Calculated properties

Within r²SCAN+D3(BJ), a neutral Zn vacancy defect in Hg2ZnO3 (space group Cmc21) (36-atom cell) (remark: doubtful: the moment doesn't fit the electron count, so bands are partly filled on this k-mesh) is found to have a net spin moment of the cell of 0.831 μB and a largest spin moment on one atom of 0.193 μB.
Cr-site Pt in K2LiCrF6 (space group Fm-3m) (1 in 4) was studied in DFT (PBEsol) (remark: doubtful: the moment doesn't fit the electron count, so bands are partly filled on this k-mesh), where its net spin moment of the cell equals 9.002 μB and its largest spin moment on one atom equals 2.784 μB.
Zn-site In in Mg2ZnS3 (space group Cc) (1 in 6) was studied in DFT (PBEsol) (remark: doubtful: the moment doesn't fit the electron count, so bands are partly filled on this k-mesh), where its net spin moment of the cell equals 0.889 μB and its largest spin moment on one atom equals 0.205 μB.
A neutral Ge vacancy in Cs2GeI4 (space group I4/mmm) (35-atom cell) was studied in DFT (PBEsol) (remark: doubtful), where its net spin moment of the cell equals 0.316 μB and its largest spin moment on one atom equals 0.017 μB.